compound	space group	system	functional	remark	result
C15 TaCo2	Fd-3m	Ir on the Co site, 1 in every 16 substituted	DFT-r2SCAN	-	N(E) within ~0.4 eV of E_F 0.998 states/eV per atom; spin polarisation in the vicinity of the Fermi level 0.30 %; net magnetic moment of the simulation cell (spin only) 24.68 Bohr magnetons; maximum spin magnetic moment on a single atom 1.604 Bohr magnetons
cobalt silicide (CoSi4)	I4/mmm	Ni on the Co site, 1 in every 5 substituted	AM05	-	N(E) within ~0.4 eV of E_F 0.307 states/eV per atom
W2RhAl5 intermetallic	P4/mmm	neutral missing Al atom (next to 6 Al, 2 Rh and 4 W), periodic cell with 32 atoms	DFT-r2SCAN	-	N(E) within ~0.4 eV of E_F 0.587 states/eV per atom
Sc6P2As3Sb	P-1	Te on the As site (site 1 of 2), 1 in every 9 substituted	vdW-DF2	-	N(E) within ~0.4 eV of E_F 0.179 states/eV per atom
Sr2Pd4CuSi3	P-4m2	-	DFT-HSE06	-	N(E) within ~0.4 eV of E_F 0.417 states/eV per atom
Ir2Zn2Ga	P4/mbm	neutral Zn vacancy, 30-atom cell	DFT-HSE06	-	N(E) within ~0.4 eV of E_F 0.117 states/eV per atom
Co3Sn7 intermetallic	Im-3m	Cd on the Sn site (7-fold site), 1 in every 28 substituted	DFT-PBEsol	-	N(E) within ~0.4 eV of E_F 0.446 states/eV per atom
zirconium niobium carbide (Zr3NbC4)	Cmmm	neutral missing Zr atom (site 1 of 2), periodic cell with 32 atoms	DFT (LDA)	-	N(E) within ~0.4 eV of E_F 0.261 states/eV per atom
InSb2Te4	-	neutral Te-on-In antisite defect in a sheet, periodic cell with 28 atoms	WC	-	N(E) within ~0.4 eV of E_F 0.382 states/eV per atom
Ni3GeSe4	I-42m	neutral Se interstitial, 32-atom cell	DFT (LDA)	doubtful: the cells may differ in a second way, such as a distortion that only some of them made, so their differences needn't come from the stated change	N(E) within ~0.4 eV of E_F 0.621 states/eV per atom
Pd7In3	C2/m	-	DFT-r2SCAN	-	N(E) within ~0.4 eV of E_F 0.311 states/eV per atom
La2Cu4Ge3As	P4mm	Zn on the Ge site (site 1 of 3), 1 in every 9 substituted	HSEsol	-	N(E) within ~0.4 eV of E_F 0.223 states/eV per atom